We ran PBEsol on Fr2AgBiBr3Cl3 in Fmm2 and found that its mean electronic relative permittivity is 5.029 and its long-wavelength refractive index (mean over directions) is 2.243.
We ran SevenNet-0 (machine-learned potential) on Ba3InO in Pm-3m and found that its bulk modulus is 42 GPa.